{"formula": "wurtzite CoO(0001) with 5.7 bridging OH per nm² (a model of cobalt's native oxide) versus methylated amorphous SiO2 (a model of SiOCH), with 2.8 Si-CH3 and 1.4 OH per nm²", "case": "initial uptake of bis(ethylcyclopentadienyl)ruthenium after the inhibitor aniline (100 Pa; a layer with a one-molecule gap in each cell wherever it stays), partial pressure of the precursor: 10 Pa", "xc": "transition-state theory on r²SCAN+rVV10 (no better than guessing on published processes)", "remark": "this method missed its lab check on sticking probabilities; first steps on ideal surfaces, not a film's selectivity; one patch of a glass that a learned potential made; the limits are for a further step that takes 1 s or no time; the slab may have a lower form; this approach missed its lab check on selectivity; uptake on SiOCH is rough; uptake on oxidised Co is rough", "lower limit of log10 of the uptake rate on oxidised Co over that on SiOCH (150 °C)": -5.7, "upper limit of log10 of the uptake rate on oxidised Co over that on SiOCH (150 °C)": -1.8}